First-principles data

trigonal AgIn (P3m1), (0001) plane strained biaxially by +0.8% by LDA (remark: doubtful: the k-mesh, or the interpolation on it, may be too coarse) -> density of states within about 0.2 eV of the Fermi level 0.345 states/eV per atom
monoclinic Ir₂PtNiSi₄ (Pm), (001) biaxial strain, ε∥ = -3%, ε⊥ = 0 by PBEsol -> density of states within about 0.2 eV of the Fermi level 0.196 states/eV per atom, energy relative to the unstrained cell 42.66 meV/atom, mean in-plane stress, positive in tension -17.56 GPa
trigonal AgCuCo (P3m1) by LDA (VWN) (remark: not the ground state) -> density of states within about 0.2 eV of the Fermi level 0.922 states/eV per atom, mean Fermi velocity 3.506 10⁵ m/s, spin polarisation near the Fermi level -64.71 %, largest spin moment on one atom 1.610 μB
rhombohedral NaLiNb₂S₆ (R32) by PBE (remark: doubtful) -> density of states within about 0.2 eV of the Fermi level 0.106 states/eV per atom
tetragonal WGeSi (I4mm) by LDA (VWN) -> density of states within about 0.2 eV of the Fermi level 0.168 states/eV per atom, mean Fermi velocity 4.857 10⁵ m/s
MnP-type CrP (Pnma) by PBEsol -> density of states within about 0.2 eV of the Fermi level 0.819 states/eV per atom
tetragonal PbCuO₂ (P4/nmm), (001) plane strained biaxially by +0.8% by LDA -> density of states within about 0.2 eV of the Fermi level 0.282 states/eV per atom, energy relative to the unstrained cell 1.662 meV/atom, mean in-plane stress, positive in tension 2.130 GPa
W4Ag (Fmmm) by PBE -> density of states within about 0.2 eV of the Fermi level 0.549 states/eV per atom
In4NP2Sb (P-4m2) by PBEsol (remark: doubtful) -> density of states within about 0.2 eV of the Fermi level 0.087 states/eV per atom
tetragonal Ba₂Fe₂OS₂F₂ (I4/mmm) by PBEsol -> density of states within about 0.2 eV of the Fermi level 0.423 states/eV per atom, largest spin moment on one atom 3.154 μB
RuCo2Si6 (I4/mmm) by RPBE -> density of states within about 0.2 eV of the Fermi level 0.425 states/eV per atom
cubic Rb₂AgMnF₆ (Fm3̄m), +1.6% [111] uniaxial strain, lateral dimensions fixed by PBEsol -> density of states within about 0.2 eV of the Fermi level 0.221 states/eV per atom, spin polarisation near the Fermi level 100 %, largest spin moment on one atom 3.334 μB, energy relative to the unstrained cell 0.850 meV/atom, uniaxial stress, positive in tension 1.152 GPa
orthorhombic HfTi₂ZrSi₄ (Pmmm) by r2SCAN -> density of states within about 0.2 eV of the Fermi level 0.489 states/eV per atom
Ge2Si (I4/mmm) by AM05 -> density of states within about 0.2 eV of the Fermi level 0.427 states/eV per atom, mean Fermi velocity 12.14 10⁵ m/s, energy relative to the C2/m structure 303.3 meV/atom
trigonal SbPS₄ (P3m1) by PBE+D3(BJ) -> density of states within about 0.2 eV of the Fermi level 0.500 states/eV per atom
trigonal ZrTiMoN₃ (P3m1) by rSCAN -> density of states within about 0.2 eV of the Fermi level 0.495 states/eV per atom